We ran PBEsol on a Nb-on-Zn substitution (NbZn) in zinc monoxide (substituted fraction x = 1/18) and found that its substitution energy is 0.85 eV.